Calculated properties

Within rSCAN, AlCNbTi (P-6m2) (remark: doubtful: it includes the strain energy of another functional's geometry) is found to have a total energy minus that of the P-3m1 configuration in which 0% of pairs are unlike of 3.087 meV per atom.